Computed values

r2SCAN+rVV10 gives AgSnSb2Te5 (space group P3m1, no. 156) a formation energy of -0.09 eV/atom. r2SCAN predicts that AgLuS2 (space group I41md, no. 109) has a formation energy of -1.49 eV/atom. r2SCAN+rVV10 predicts that K3TlI4 (space group Pm-3m, no. 221) has a formation energy of -1.45 eV/atom. r2SCAN predicts that Hf3Mn3BAs2 (space group P-62m, no. 189) has a formation energy of -0.69 eV/atom. r2SCAN gives LaPdGe3 (space group I4mm, no. 107) a formation energy of -0.71 eV/atom. r2SCAN gives UAl3Si (space group Cmmm, no. 65) a formation energy of -0.21 eV/atom. r2SCAN gives Y2NiCu (space group Pm-3m, no. 221) a formation energy of -0.26 eV/atom. r2SCAN gives neodymium dititanate pyrochlore a formation energy of -3.55 eV/atom. r2SCAN gives K2NaAlH6 (space group Fm-3m) a formation energy of -0.34 eV/atom. r2SCAN predicts that BaVN2 (space group P4/nmm) has a formation energy of -1.16 eV/atom. PBEsol gives LaAl6 (space group Cmmm, no. 65) a formation energy of -0.18 eV/atom. PBE predicts that LuMg2 (space group P4/nmm, no. 129) has a formation energy of -0.03 eV/atom.